Simulation summary

Formula  Space group  Case  Functional  Result  experimental value
rhombohedral ordered Mg0.5Hg0.5O  R-3m, #166  -  r2SCAN  formation energy -1.69 eV/atom  -
tetragonal BaPd2Sc  P4/nmm, #129  (001) slab  r2SCAN  work function 2.66 eV  -
Cs4Sn2(O2)F10  C2/m  -  HSE06  theoretical band gap 5.01 eV  -
hexagonal PRuSc  P-62m, #189  (11-21) slab  RPBE  adsorption energy of N by RPBE -0.35 eV  -
orthorhombic Al2LaNi  Cmcm, #63  -  r2SCAN  formation energy -0.61 eV/atom  -
hexagonal AuBaSi  P63/mmc, #194  -  PBE  volume 27.5 Å³/atom  -
cubic CaF4K2  Fd-3m, #227  -  r2SCAN+rVV10  density 2.38 g/cm³; cohesive energy 4.48 eV/atom  -
hexagonal C6Ca2GaPt  P-6m2, #187  -  r2SCAN  density 5.02 g/cm³; energy above competing phases -27 meV/atom; cohesive energy 6.23 eV/atom; states at Fermi level 0.38 per eV per atom  -
antimony defect in GaN  -  -  VASP (HSE06 on PBE+U geometries)  level above the valence edge 1.189 eV; log10 of the hole capture coefficient -12.3 cm³/s; DLTS peak temperature 727 K; luminescence energy 1.78 eV  -
orthorhombic LaNi3Y  Aem2, #39  -  r2SCAN  volume 18.1 Å³/atom  -
tetragonal As2HNa2Ti2  I4/mmm, #139  -  r2SCAN+rVV10  volume 17.3 Å³/atom  -
anti-NiAs-type NNb  -  (10-11) slab  PBE  work function 3.78 eV  NNb (phase not stated): work function = 3.92 eV
HfGeS  P4/nmm  (001) surface  r2SCAN  surface energy 0.51 J/m2  -
CsLiSc2O4  R3m  -  r2SCAN  theoretical least direct gap 3.38 eV  -
orthorhombic CuKPRb  Pbcm, #57  -  HSE06  theoretical least direct gap 1.93 eV  -
monoclinic CdCs4O3  C2/c, #15  -  r2SCAN  net magnetic moment 0.00 μB/atom  -
SnS with 10^19.2 sodium dopant atoms per cubic centimetre, synthesized at 700 °C with the anion share set to 0.9  -  -  VASP (PBEsol with hybrid band edges)  log10 of the holes per cm³ 19.81; acceptor level 0.00140 eV; log10 of the compensating charge per cm³ 14.86; log10 of the solubility per cm³ 20.53; supersaturation -0.468 eV  -
PrNiGe  Pnma  -  r2SCAN  volume 19.4 Å³/atom  -
SbO(AsO4)  C2/c  -  HSE06  theoretical least direct gap 4.00 eV  -
LaFeGe3  I4mm  -  r2SCAN  density 7.13 g/cm³; energy above competing phases 30 meV/atom; cohesive energy 4.49 eV/atom; states at Fermi level 0.32 per eV per atom  -
hexagonal BaBiF6Rb  P-6, #174  -  r2SCAN  formation energy -3.23 eV/atom  -
rhombohedral O6UW  R-3, #148  -  r2SCAN+D4  volume 14.5 Å³/atom  -
{Ni(apz)[Pd(CN)4]} (apz = aminopyrazine) with an applied strain of −0.2%  -  -  Ours   (rVV10)  binding of SO2 75.2 kJ/mol; density 1.59 g/cm³; largest sphere that passes 4.0 Å; empty share of the volume 48.7 %  -
trigonal CN2Th3  P-3m1, #164  (01-12) slab  r2SCAN  work function 2.14 eV  -